At the DFT (PBEsol) level, GeBiSbS₄ (I-4m2, no. 119) shows a ΔH_f of -0.22 eV atom⁻¹.
According to SCAN, tantalum carbide (Ta₆C₅) (C2/m, no. 12) (remark: doubtful: it includes the strain energy of another functional's geometry) has a ΔH_f of -0.66 eV atom⁻¹.
At the MACE-MPA-0 (machine-learned potential) level, GaAlPSb (R3m) shows a ΔH_f of -0.29 eV atom⁻¹.
At the DFT (PBEsol) level, Ga₃Al₂Sb₃Bi₂ (R3m, no. 160) shows a ΔH_f of -0.02 eV atom⁻¹.
According to MACE-MPA-0+D3(BJ) (machine-learned potential), LaGaIn2O6 (R3) has a ΔH_f of -2.31 eV atom⁻¹.
At the PET-OMAD-S (machine-learned potential) level, W3Mo2Si10 (C2/m) shows a ΔH_f of -0.51 eV atom⁻¹.
At the SevenNet-0+D3(BJ) (machine-learned potential) level, copper silver bromide (CuAgBr₂) (P-4m2, no. 115) shows a ΔH_f of -0.38 eV atom⁻¹.
At the SCAN level, a sheet of SnPbSSe (remark: doubtful: it includes the strain energy of another functional's geometry) shows a ΔH_f of -0.40 eV atom⁻¹.
At the MACE-MPA-0 (machine-learned potential) level, strontium bismuth oxide (Sr₂Bi₂O₅) (P2₁/c, no. 14) shows a ΔH_f of -2.10 eV atom⁻¹.
According to DFT (PBEsol), KAg₂PS₄ (I-42m, no. 121) has a ΔH_f of -0.50 eV atom⁻¹.
According to rev-vdW-DF2, PbAs₂CSe₅ (P3m1, no. 156) has a ΔH_f of 0.34 eV atom⁻¹.
At the DFT (PBEsol) level, PbSi₂CGe₂ (Imm2, no. 44) shows a ΔH_f of 0.44 eV atom⁻¹.